{"compound": "Cu2Ta4O11", "space_group": "C2/c", "system": "temperature: 300", "method": "HSE06 hybrid DFT", "isotopically pure mean κL at 300 K (HSE06, BTE) [W/mK]": 2.64, "4ph share of the total scattering rate of heat-carrying phonons at 300 K (HSE06 phonon BTE) [%]": 14.0, "Λ50 at 300 K (phonon BTE, HSE06) [nm]": 8.1}
{"compound": "CuAg₂SbTe₄", "space_group": "I4̄2m", "method": "the bands' velocities (r²SCAN, with PBEsol's spin-orbit correction)", "plasma frequency (r2SCAN, with any SOC correction) [eV]": 1.52}
{"compound": "Tb₂GeH₃", "space_group": "Cmcm", "method": "r2SCAN meta-GGA", "volume [Å³/atom]": 13.9}
{"compound": "W₆BaBr₃Cl₁₁", "space_group": "R3", "system": "temperature: 300", "method": "HSE06 hybrid DFT", "phonon thermal conductivity along c at 300 K from Boltzmann transport calculations with the HSE06 hybrid functional [W/mK]": 0.27}
{"compound": "rock-salt ZrC", "method": "r2SCAN meta-GGA", "bulk modulus B0 [GPa]": 231, "observed": "bulk modulus 226 GPa (initial value from lattice parameter compression, shock-based marker pressure scale, high-pressure X-ray diffraction)"}
{"compound": "LaTe (lanthanum telluride)", "space_group": "P6̄m2", "system": "wavelength: 633, thickness: 10", "method": "DFT (PBEsol)", "reflectance contrast between polarisations at 633 nm [points]": 1, "a* minus b* in the CIE L*a*b* colour space": 6.0}
{"compound": "Al₂MgSiN₄", "space_group": "Pmn2₁", "method": "r2SCAN meta-GGA", "phonon frequency ω of the strongest Raman-active mode with ω > 50 cm⁻¹ [cm⁻¹]": 592, "dS/dΩ of the strongest Raman line with ω > 50 cm⁻¹ [10⁻⁹ per cm and steradian]": 9.5, "total Raman scattering efficiency above 50 cm⁻¹ (excluding LO modes) [10⁻⁹ per cm and steradian]": 77.4, "area of the most intense Raman band as a percentage of the total spectral area [%]": 12, "maximum zone-center phonon frequency without the nonanalytic correction [cm⁻¹]": 889}
{"compound": "HgCd₇S₁₆ (mercury cadmium sulfide)", "space_group": "R3̄", "system": "temperature: 300", "method": "r²SCAN+rVV10", "c-axis lattice thermal conductivity at 300 K from the Boltzmann transport equation with r2SCAN [W/mK]": 1.62}